## O8Si2SnTi (space group Cmmm)
MACE-MPA-0 (machine-learned potential) results
bulk elastic modulus: 233 GPa

## CoCuGeSi (space group Pm)
MACE-MPA-0 (machine-learned potential) results
bulk elastic modulus: 124 GPa

## Mn2NiS2Se (space group P3m1)
PET-OMat-S (machine-learned potential) results
bulk elastic modulus: 58 GPa

## Ag2CdGeSe4 (space group Aem2)
PET-OMat-S (machine-learned potential) results
bulk elastic modulus: 45 GPa

## Ge2MgO6Zn (space group R3)
rigid-ion Morse (force field) results
bulk elastic modulus: 189 GPa

## Ce2GdO3 (space group P-3m1)
DFT-PBEsol results
bulk elastic modulus: 161 GPa

## Pt (space group Fm-3m)
revTPSS results
bulk elastic modulus: 291 GPa
expt.: bulk modulus 278.3 GPa (298 K, isothermal)

## Li2O6PSb (space group R-3)
DFT-PBEsol results
bulk elastic modulus: 179 GPa